thermal ALD of Ru on Ru(0001) from Ru(MeCp)2, then O2, then CH3OH, doses: 10 Pa for 2 s then 100 Pa for 10 s then 100 Pa for 10 s, with 5 s purges; a mean-field microkinetic model on r²SCAN+rVV10//rev-vdW-DF2 (worse than guessing on published processes) (remark: this model missed its lab check; the model has no sink for the precursor's carbon, so any that stays limits growth; no sign that the precursor is stable); highest temperature of the ALD window (scanned from 50 to 400 °C): 400 °C
Rh thermal ALD process Rh(CH2CHCH2)3/NH3/H2 on Rh(111), doses: 10 Pa for 2 s then 100 Pa for 10 s then 100 Pa for 10 s, with 5 s purges; a mean-field microkinetic model on optB88-vdW//rev-vdW-DF2 (worse than guessing on published processes) (remark: this model missed its lab check; the model has no sink for the precursor's carbon, so any that stays limits growth; no sign that the precursor is stable; the window has gaps); highest temperature of the ALD window (scanned from 50 to 400 °C): 400 °C
thermal ALD of Ir on Ir(111) from Ir(MeCp)(chd), then O2, then H2, doses: 10 Pa for 2 s then 100 Pa for 10 s then 100 Pa for 10 s, with 5 s purges, chd: 1,3-cyclohexadiene; a mean-field microkinetic model on r²SCAN+rVV10//rev-vdW-DF2 (worse than guessing on published processes) (remark: this model missed its lab check; the model has no sink for the precursor's carbon, so any that stays limits growth; no sign that the precursor is stable); highest temperature of the ALD window (scanned from 50 to 400 °C): 400 °C
thermal atomic layer deposition of MoSi2 on the Si-terminated (10-11) surface of hexagonal MoSi2 using MoF5 followed by SiH4, doses: 10 Pa for 2 s then 100 Pa for 10 s, with 5 s purges; a mean-field microkinetic model on r²SCAN+rVV10//rev-vdW-DF2 (worse than guessing on published processes) (remark: this model missed its lab check; some by-products' volatility is assumed; saturation is unsure, as dense layers rebuild the surface; a dose's limit may be the assumed depth at some temperatures); highest temperature of the ALD window (scanned from 50 to 400 °C): 400 °C
thermal ALD of Mo on Mo(110) from Mo(PhEt)2, then O3, then H2, doses: 10 Pa for 2 s then 100 Pa for 10 s then 100 Pa for 10 s, with 5 s purges, PhEt: ethylbenzene; a mean-field microkinetic model on optB88-vdW//rev-vdW-DF2 (worse than guessing on published processes) (remark: this model missed its lab check; the model has no sink for the precursor's carbon, so any that stays limits growth; no sign that the precursor is stable; saturation is unsure, as dense layers rebuild the surface); highest temperature of the ALD window (scanned from 50 to 400 °C): 400 °C
thermal atomic layer deposition of CoSi2 from sequential pulses of Co(Me-amd)2, SiH4 and H2 on the Si-terminated CoSi2(111) surface, doses: 10 Pa for 2 s then 100 Pa for 10 s then 100 Pa for 10 s, with 5 s purges, Me-amd: N,N'-dimethylacetamidinate; a mean-field microkinetic model on optB88-vdW//rev-vdW-DF2 (worse than guessing on published processes) (remark: this model missed its lab check; growth from the precursor alone may be false; the precursor already loosens a ligand as it lands; the model has no sink for the precursor's carbon, so any that stays limits growth; no sign that the precursor is stable; a dose's limit may be the assumed depth at some temperatures); highest temperature of the ALD window (scanned from 50 to 400 °C): 325 °C